Computed values

With r2SCAN meta-GGA, we obtain for the (001) surface of Ti5Nb2 (C2/c) (5.4 Å film) (remark: doubtful: the cells may differ in a second way, such as a distortion that only some of them made, so their differences needn't come from the stated change) a DOS near E$_{F}$ (about ±0.2 eV) of 1.300 states/eV per atom.

Calculations on Fe$_{2}$SnU$_{2}$(100) (P4/mbm) (7.2 Å slab) with DFT-LDA yield a DOS near E$_{F}$ (about ±0.2 eV) of 1.823 states/eV per atom, an electron spin polarization in an energy window around E$_{F}$ of 20.17 % and a highest spin magnetic moment among all atomic sites of 0.964 μB.